DFT results

formula; case; method; remark; result
amorphous In-Ga oxide (In:Ga = 2:1); "O atom (bonded to 1 In and 2 Ga; 2.75 Å from the defect) at an O vacancy holding one H (charge +1; as H on metal; the missing O was bonded to 1 In and 2 Ga; nearest metals Ga at 1.8 Å, Ga at 2.0 Å, In at 2.6 Å, In at 3.3 Å and In at 3.3 Å)"; DFT (r2SCAN); "not checked against measurements; a learned potential made the glass; without the cell's charged background, about 0.2 eV higher per unit of positive charge; with the core hole its sign may differ"; "ΔEB(O 1s, initial state) with respect to the pristine-film O average -0.22 eV; O 1s BE shift (initial state only, same atom, defective minus pristine) 0.05 eV"
a-InGaZnO (In:Ga:Zn = 1:2:1); "O atom (bonded to 1 In and 2 Ga; 3.04 Å from the defect) at an O vacancy holding one H (charge +1; as H on metal; the missing O was bonded to 2 In and 1 Ga; nearest metals Ga at 1.9 Å, In at 2.3 Å, In at 2.3 Å, Zn at 3.0 Å and In at 3.7 Å)"; DFT (r2SCAN); "not checked against measurements; a learned potential made the glass; without the cell's charged background, about 0.2 eV higher per unit of positive charge; with the core hole its sign may differ"; "ΔEB(O 1s, initial state) with respect to the pristine-film O average 0.04 eV; O 1s BE shift (initial state only, same atom, defective minus pristine) 0.25 eV"
amorphous Ga-Zn oxide (Ga:Zn = 1:2); "O atom (bonded to 4 Zn; 3.18 Å from the defect) at interstitial H (charge -1; as a hydroxyl; nearest metals Ga at 2.4 Å, Zn at 2.4 Å, Zn at 2.5 Å, Zn at 2.6 Å and Zn at 2.7 Å)"; DFT (r2SCAN); "not checked against measurements; a learned potential made the glass; metals trap two of the electrons, and in HSE06 such forms are almost never as stable as charge +1; without the cell's charged background, about 0.2 eV higher per unit of positive charge; with the core hole its sign may differ"; "ΔEB(O 1s, initial state) with respect to the pristine-film O average -0.33 eV; O 1s BE shift (initial state only, same atom, defective minus pristine) -0.19 eV"
a-InGaZnO (In:Ga:Zn = 2:1:3); "O atom (bonded to 1 In and 3 Zn; to 2 In and 2 Zn without the defect; 2.49 Å from the defect) at interstitial H (charge -1; as H on metal; nearest metals Zn at 1.7 Å, In at 1.8 Å, Zn at 2.7 Å, Zn at 2.8 Å and Zn at 3.0 Å)"; DFT (r2SCAN); "not checked against measurements; a learned potential made the glass; usually not the lowest form at this charge; includes a lasting rearrangement of the glass; without the cell's charged background, about 0.2 eV higher per unit of positive charge; with the core hole its sign may differ"; "ΔEB(O 1s, initial state) with respect to the pristine-film O average -0.33 eV; O 1s BE shift (initial state only, same atom, defective minus pristine) -0.14 eV"
indium zinc oxide (amorphous, 2 In per 1 Zn); "O atom (bonded to 2 In and 2 Zn; to 1 In and 3 Zn without the defect; 3.07 Å from the defect) at interstitial H (charge -1; as a hydroxyl; nearest metals Zn at 2.5 Å, Zn at 2.7 Å, In at 2.7 Å, In at 3.0 Å and In at 3.0 Å)"; DFT (r2SCAN); "not checked against measurements; a learned potential made the glass; the structure isn't a minimum in HSE06; it may ionize in a larger cell; metals trap two of the electrons, and in HSE06 such forms are almost never as stable as charge +1; includes a lasting rearrangement of the glass; without the cell's charged background, about 0.2 eV higher per unit of positive charge; with the core hole its sign may differ"; "ΔEB(O 1s, initial state) with respect to the pristine-film O average -0.10 eV; O 1s BE shift (initial state only, same atom, defective minus pristine) -0.05 eV"
a-InGaZnO (In:Ga:Zn = 2:3:1); "O atom (bonded to 2 In, 1 Ga and 1 Zn; 3.00 Å from the defect) at interstitial H (charge -1; as a hydroxyl; nearest metals Zn at 2.3 Å, Zn at 2.4 Å, In at 2.6 Å, Ga at 2.6 Å and Ga at 2.7 Å)"; DFT (r2SCAN); "not checked against measurements; a learned potential made the glass; metals trap two of the electrons, and in HSE06 such forms are almost never as stable as charge +1; includes a lasting rearrangement of the glass; without the cell's charged background, about 0.2 eV higher per unit of positive charge; with the core hole its sign may differ"; "ΔEB(O 1s, initial state) with respect to the pristine-film O average 0.17 eV; O 1s BE shift (initial state only, same atom, defective minus pristine) -0.16 eV"
amorphous In-Ga oxide (In:Ga = 3:1); O atom (neighbours Ga at 1.93 Å (which has 6 O), Ga at 1.98 Å (5 O), In at 2.24 Å (6 O), In at 2.27 Å (6 O)), defect-free, quenched sample 8; DFT (r2SCAN); "not checked against measurements; a learned potential made the glass"; ΔEB(O 1s, initial state) with respect to the pristine-film O average -0.33 eV
a-InGaZnO (In:Ga:Zn = 5:1:6); "O atom (bonded to 2 In and 2 Zn; 3.30 Å from the defect) at interstitial H (charge +1; as a hydroxyl; nearest metals Zn at 2.4 Å, Ga at 2.6 Å, Zn at 2.6 Å, Zn at 2.7 Å and In at 2.8 Å)"; DFT (r2SCAN); "not checked against measurements; a learned potential made the glass; without the cell's charged background, about 0.2 eV higher per unit of positive charge; with the core hole its sign may differ"; "ΔEB(O 1s, initial state) with respect to the pristine-film O average -0.12 eV; O 1s BE shift (initial state only, same atom, defective minus pristine) -0.01 eV"
a-InGaZnO (In:Ga:Zn = 3:1:1); "O atom (bonded to 4 In; 3.43 Å from the defect) at an O vacancy (charge +2; the missing O was bonded to 3 In; nearest metals In at 2.2 Å, In at 2.5 Å, In at 3.1 Å, Ga at 3.5 Å and In at 3.5 Å)"; DFT (r2SCAN); "not checked against measurements; a learned potential made the glass; without the cell's charged background, about 0.2 eV higher per unit of positive charge; with the core hole its sign may differ"; "ΔEB(O 1s, initial state) with respect to the pristine-film O average 0.26 eV; O 1s BE shift (initial state only, same atom, defective minus pristine) 0.17 eV"
amorphous In-Zn oxide (In:Zn = 1:1); "O atom (bonded to 2 In and 2 Zn; 3.79 Å from the defect) at an O vacancy holding one H (charge -1; as H on metal; the missing O was bonded to 3 In; nearest metals In at 2.1 Å, In at 2.2 Å, In at 2.3 Å, Zn at 3.1 Å and Zn at 3.2 Å)"; DFT (r2SCAN); "not checked against measurements; a learned potential made the glass; it may ionize in a larger cell; metals trap two of the electrons, and in HSE06 such forms are almost never as stable as charge +1; without the cell's charged background, about 0.2 eV higher per unit of positive charge; with the core hole its sign may differ"; "ΔEB(O 1s, initial state) with respect to the pristine-film O average 0.18 eV; O 1s BE shift (initial state only, same atom, defective minus pristine) -0.01 eV"
indium zinc oxide (amorphous, 5 In per 1 Zn); "O atom (bonded to 2 In and 2 Zn; to 1 In and 2 Zn without the defect; 3.66 Å from the defect) at interstitial H (charge -1; as a hydroxyl; nearest metals In at 2.4 Å, Zn at 2.5 Å, In at 2.7 Å, In at 2.9 Å and In at 2.9 Å)"; DFT (r2SCAN); "not checked against measurements; a learned potential made the glass; it may ionize in a larger cell; metals trap two of the electrons, and in HSE06 such forms are almost never as stable as charge +1; without the cell's charged background, about 0.2 eV higher per unit of positive charge; with the core hole its sign may differ"; "ΔEB(O 1s, initial state) with respect to the pristine-film O average -0.27 eV; O 1s BE shift (initial state only, same atom, defective minus pristine) 0.23 eV"
indium gallium oxide (amorphous, 1 In per 2 Ga); "O atom (bonded to 3 Ga; 2.69 Å from the defect) at an O vacancy holding two H (charge +2; as one H on metal and a hydroxyl; the missing O was bonded to 2 Ga; nearest metals Ga at 1.8 Å, Ga at 2.0 Å, Ga at 2.7 Å, In at 3.3 Å and In at 3.5 Å)"; DFT (r2SCAN); "not checked against measurements; a learned potential made the glass; without the cell's charged background, about 0.2 eV higher per unit of positive charge; with the core hole its sign may differ"; "ΔEB(O 1s, initial state) with respect to the pristine-film O average 0.47 eV; O 1s BE shift (initial state only, same atom, defective minus pristine) 0.32 eV"
indium zinc oxide (amorphous, 1 In per 5 Zn); "O atom (bonded to 2 In and 2 Zn; 3.94 Å from the defect) at interstitial H (charge +1; as a hydroxyl; nearest metals Zn at 2.3 Å, Zn at 2.4 Å, In at 2.5 Å, In at 2.7 Å and Zn at 2.9 Å)"; DFT (r2SCAN); "not checked against measurements; a learned potential made the glass; without the cell's charged background, about 0.2 eV higher per unit of positive charge; with the core hole its sign may differ"; "ΔEB(O 1s, initial state) with respect to the pristine-film O average 0.65 eV; O 1s BE shift (initial state only, same atom, defective minus pristine) -0.01 eV"
gallium zinc oxide (amorphous, 1 Ga per 5 Zn); "O atom (bonded to 2 Ga and 1 Zn; 3.88 Å from the defect) at interstitial H (charge +1; as a hydroxyl; nearest metals Zn at 2.5 Å, Zn at 2.6 Å, Zn at 2.6 Å, Zn at 2.7 Å and Zn at 2.7 Å)"; DFT (r2SCAN); "not checked against measurements; a learned potential made the glass; includes a lasting rearrangement of the glass; without the cell's charged background, about 0.2 eV higher per unit of positive charge; with the core hole its sign may differ"; "ΔEB(O 1s, initial state) with respect to the pristine-film O average 0.31 eV; O 1s BE shift (initial state only, same atom, defective minus pristine) 0.02 eV"
indium zinc oxide (amorphous, 1 In per 3 Zn); "O atom (bonded to 2 In and 2 Zn; 3.73 Å from the defect) at interstitial H (charge -1; as H on metal; nearest metals Zn at 1.6 Å, Zn at 2.4 Å, Zn at 2.4 Å, Zn at 2.7 Å and Zn at 3.2 Å)"; DFT (r2SCAN); "not checked against measurements; a learned potential made the glass; usually not the lowest form at this charge; includes a lasting rearrangement of the glass; without the cell's charged background, about 0.2 eV higher per unit of positive charge; with the core hole its sign may differ"; "ΔEB(O 1s, initial state) with respect to the pristine-film O average 0.04 eV; O 1s BE shift (initial state only, same atom, defective minus pristine) 0.03 eV"
amorphous InGaZnO₄; "O atom (bonded to 2 Ga and 1 Zn; 2.82 Å from the defect) at an O vacancy holding one H (charge -1; as H on metal; the missing O was bonded to 1 Ga and 3 Zn; nearest metals Zn at 1.6 Å, Zn at 1.8 Å, Ga at 1.9 Å, Zn at 2.0 Å and In at 3.4 Å)"; DFT (r2SCAN); "not checked against measurements; a learned potential made the glass; metals trap two of the electrons, and in HSE06 such forms are almost never as stable as charge +1; without the cell's charged background, about 0.2 eV higher per unit of positive charge; with the core hole its sign may differ"; "ΔEB(O 1s, initial state) with respect to the pristine-film O average 0.15 eV; O 1s BE shift (initial state only, same atom, defective minus pristine) 0.05 eV"
a-InGaZnO (In:Ga:Zn = 1:3:6); "O atom (bonded to 1 In, 1 Ga and 2 Zn; 2.89 Å from the defect) at interstitial H (charge -1; as a hydroxyl; nearest metals Zn at 2.6 Å, Zn at 2.6 Å, Zn at 2.6 Å, Ga at 2.6 Å and Zn at 2.8 Å)"; DFT (r2SCAN); "not checked against measurements; a learned potential made the glass; it may ionize in a larger cell; metals trap two of the electrons, and in HSE06 such forms are almost never as stable as charge +1; includes a lasting rearrangement of the glass; without the cell's charged background, about 0.2 eV higher per unit of positive charge; with the core hole its sign may differ"; "ΔEB(O 1s, initial state) with respect to the pristine-film O average -0.19 eV; O 1s BE shift (initial state only, same atom, defective minus pristine) 0.39 eV"
indium zinc oxide (amorphous, 1 In per 2 Zn); "O atom (bonded to 4 Zn; 3.10 Å from the defect) at interstitial H (charge -1; as a hydroxyl; nearest metals Zn at 2.3 Å, In at 2.4 Å, Zn at 2.5 Å, Zn at 2.6 Å and In at 3.1 Å)"; DFT (r2SCAN); "not checked against measurements; a learned potential made the glass; it may ionize in a larger cell; metals trap two of the electrons, and in HSE06 such forms are almost never as stable as charge +1; includes a lasting rearrangement of the glass; without the cell's charged background, about 0.2 eV higher per unit of positive charge; with the core hole its sign may differ"; "ΔEB(O 1s, initial state) with respect to the pristine-film O average 0.15 eV; O 1s BE shift (initial state only, same atom, defective minus pristine) 0.00 eV"
gallium zinc oxide (amorphous, 1 Ga per 1 Zn); O vacancy holding two H (charge 0); DFT (r2SCAN); "not checked against measurements; a learned potential made the glass; with the core hole its sign may differ; some sites include a lasting rearrangement of the glass"; "initial-state O 1s BE shift (avg. over O within 4 Å of the defect vs. same atoms without it, avg. of 8 sites) 0.02 eV; lowest of 8 per-site averages of the initial-state O 1s XPS binding energy shift for oxygen within 4 Å of the defect, with respect to the same atoms in its absence -0.13 eV; initial-state chemical shift of the O 1s binding energy (average for neighbouring O atoms up to 4 Å from the defect, relative to their own defect-free values, upper end of the range over 8 sites) 0.15 eV; scatter (1σ) of the initial-state O 1s binding-energy shift among 8 sites, each averaged over the O within 4 Å of the defect, relative to the same atoms without it 0.09 eV"
gallium zinc oxide (amorphous, 5 Ga per 1 Zn); "O atom (bonded to 4 Ga; 3.58 Å from the defect) at interstitial H (charge -1; as a hydroxyl; nearest metals Ga at 2.4 Å, Ga at 2.5 Å, Ga at 2.8 Å, Ga at 3.0 Å and Ga at 3.2 Å)"; DFT (r2SCAN); "not checked against measurements; a learned potential made the glass; metals trap two of the electrons; includes a lasting rearrangement of the glass; without the cell's charged background, about 0.2 eV higher per unit of positive charge; with the core hole its sign may differ"; "ΔEB(O 1s, initial state) with respect to the pristine-film O average 0.10 eV; O 1s BE shift (initial state only, same atom, defective minus pristine) 0.14 eV"
a-InGaZnO (In:Ga:Zn = 1:4:1); "O atom (bonded to 1 In, 1 Ga and 1 Zn; 3.38 Å from the defect) at an O vacancy with one H 2.6 Å away (charge -1; as H on metal; the missing O was bonded to 1 In and 2 Ga; the metals nearest to the vacant site are Ga at 1.4 Å, In at 1.9 Å, Ga at 2.1 Å, Zn at 3.1 Å and Ga at 3.4 Å)"; DFT (r2SCAN); "not checked against measurements; a learned potential made the glass; metals trap two of the electrons, and in HSE06 such forms are almost never as stable as charge +1; without the cell's charged background, about 0.2 eV higher per unit of positive charge; with the core hole its sign may differ"; "ΔEB(O 1s, initial state) with respect to the pristine-film O average -0.67 eV; O 1s BE shift (initial state only, same atom, defective minus pristine) -0.07 eV"
a-InGaZnO (In:Ga:Zn = 2:1:2); "O atom (bonded to 2 In and 1 Ga; 3.49 Å from the defect) at an O vacancy holding two H (charge +2; as one H on metal and a hydroxyl; the missing O was bonded to 2 In and 1 Zn; nearest metals In at 1.8 Å, Zn at 2.5 Å, Zn at 2.7 Å, In at 2.8 Å and Zn at 3.2 Å)"; DFT (r2SCAN); "not checked against measurements; a learned potential made the glass; the structure isn't a minimum in HSE06; includes a lasting rearrangement of the glass; without the cell's charged background, about 0.2 eV higher per unit of positive charge; with the core hole its sign may differ"; "ΔEB(O 1s, initial state) with respect to the pristine-film O average 0.42 eV; O 1s BE shift (initial state only, same atom, defective minus pristine) 0.01 eV"
a-InGaZnO (In:Ga:Zn = 1:3:2); "O atom (bonded to 1 In and 2 Ga; 2.81 Å from the defect) at an O vacancy holding two H (charge +2; as one H on metal and a hydroxyl; the missing O was bonded to 2 Ga and 2 Zn; nearest metals Zn at 1.5 Å, Ga at 1.9 Å, Zn at 2.2 Å, Ga at 2.3 Å and Ga at 3.3 Å)"; DFT (r2SCAN); "not checked against measurements; a learned potential made the glass; without the cell's charged background, about 0.2 eV higher per unit of positive charge; with the core hole its sign may differ"; "ΔEB(O 1s, initial state) with respect to the pristine-film O average 0.31 eV; O 1s BE shift (initial state only, same atom, defective minus pristine) 0.19 eV"
a-InGaZnO (In:Ga:Zn = 1:1:4); "O atom (bonded to 1 In and 2 Ga; 3.58 Å from the defect) at interstitial H (charge -1; as H on metal; nearest metals Zn at 1.8 Å, Ga at 1.8 Å, Zn at 2.2 Å, Zn at 2.5 Å and Zn at 2.7 Å)"; DFT (r2SCAN); "not checked against measurements; a learned potential made the glass; usually not the lowest form at this charge; without the cell's charged background, about 0.2 eV higher per unit of positive charge; with the core hole its sign may differ"; "ΔEB(O 1s, initial state) with respect to the pristine-film O average -0.12 eV; O 1s BE shift (initial state only, same atom, defective minus pristine) -0.11 eV"